Calculated properties

r2SCAN+rVV10 predicts that the tetragonal polymorph of Hf0.75Zr0.25O2 (P42/nmc) with titanium replacing 6.25% of the host cations (stress-free, one quasi-random Hf23Zr7Ti2O64 cell) (remark: the tetragonal cell is distorted, and is tetragonal only on average; the cell is held, and may deform if free) has an effective polar phonon frequency of 187 cm-1.